Cu$_2$S [No. 224] | r2SCAN | incompressibility: 72 GPa
GeSi$_3$ [No. 10] | r2SCAN | incompressibility: 91 GPa
TaV2CN2 [P3m1] | MACE-MPA-0 (machine-learned potential) | incompressibility: 277 GPa
TiNbMo$_2$N$_4$ [No. 8] | MACE-MPA-0 (machine-learned potential) | incompressibility: 286 GPa
hexagonal-diamond Ge [P63/mmc] | PBE | incompressibility: 60 GPa; vs measured: Ge (Fd-3m): bulk modulus 77.8 GPa (single crystal, 298 K, from single-crystal stiffnesses)
B2 YRh [Pm-3m] | PBEsol | incompressibility: 122 GPa
spinel Sn$_3$N$_4$ | PET-OMat-S (machine-learned potential) | incompressibility: 154 GPa; vs measured: bulk modulus 149 GPa (γ, spinel, equation of state)
PbB$_2$SnO$_6$ [No. 148] | MACE-MPA-0 (machine-learned potential) | incompressibility: 109 GPa
NbSiC$_2$ [No. 186] | PBEsol | incompressibility: 201 GPa
CsCl-type SiRu | MACE-MPA-0 (machine-learned potential) | incompressibility: 308 GPa
KLaTi$_2$O$_6$ [No. 225] | MACE-MPA-0 (machine-learned potential) | incompressibility: 182 GPa
SnSi$_3$ [No. 115], cell parameters taken from GeSi$_3$ | PBEsol | incompressibility: 123 GPa